DFT results

Cs6Ta5NbBrF35 in #1 was studied in r2SCAN+rVV10, where its Young's modulus E equals 15 GPa.

Within r²SCAN, SrBe4O5 in C2 is found to have a Young's modulus E of 220 GPa.

Within r²SCAN, MnGa3Nb11WO36 in #1 is found to have a Young's modulus E of 140 GPa.